Simulation summary

- short-circuited Cr(001)/PbTiO3(001)/Cr(001) capacitor with a tetragonal P4mm film, 16 cation planes thick, ending in TiO2 below and PbO above, bcc Cr strained to fit the film, abrupt single-domain model, polarized toward the top interface: RPBE on r2SCAN+rVV10 geometries (remark: not checked against measurements; carriers spilled into the film in r2SCAN+rVV10, so barriers and fields reflect a pinned band edge, not the interface) out-of-plane electric field in the film (negative if it opposes the polarization) -1.4 MV/cm
- tetragonal PbTiO3(001) film (space group P4mm) between two short-circuited NbO2-terminated SrNbO3(001) electrodes, 17 cation planes thick, ending in PbO, cubic perovskite SrNbO3 strained to fit the film, started as one domain, polarity named as it started: LDA on r2SCAN+rVV10 geometries (remark: not checked against measurements; the film split into two opposed domains, so its polarization and field are only means; the relaxation didn't fully converge; sensitive to the k-mesh; sensitive to spin; carriers spilled into the film in r2SCAN+rVV10, so barriers and fields reflect a pinned band edge, not the interface; rough, as the potential in the film isn't linear) out-of-plane electric field in the film (negative if it opposes the polarization) -0.4 MV/cm
- a shorted capacitor of wurtzite Al0.67Sc0.33N (0001) between Ti-ended TiN(111) electrodes, 8 cation planes thick, ordered alloy with zigzag chains of the rarer cation, rock-salt TiN strained to fit the film, abrupt single-domain model, with 1/3 H added for each outermost cation at its top interface, polarized away from the top interface: r2SCAN+rVV10 (remark: not checked against measurements; the electrode is strained by up to 5.6%) out-of-plane electric field in the film (negative if it opposes the polarization) 5.9 MV/cm
- zero-bias junction of FE ZrO2(001) (Pca2_1) with Zr-terminated ZrN(111) on both sides, NaCl-type ZrN strained onto a film of 8 cation planes, sharp-interface monodomain model, polarization relative to the cubic CaF₂-type structure: r2SCAN+rVV10 (remark: not checked against measurements; the electrode is strained by up to 6.2%; a band edge is near the Fermi level in r2SCAN+rVV10, so carriers may spill into the film) out-of-plane electric field in the film (negative if it opposes the polarization) -3.5 MV/cm
- a shorted capacitor of wurtzite Al0.86B0.14N (0001) between Ir(111) electrodes, 8 cation planes thick, ordered alloy with zigzag chains of the rarer cation, fcc Ir strained to fit the film, abrupt single-domain model: PBEsol on r2SCAN+rVV10 geometries (remark: not checked against measurements) out-of-plane electric field in the film (negative if it opposes the polarization) -3.5 MV/cm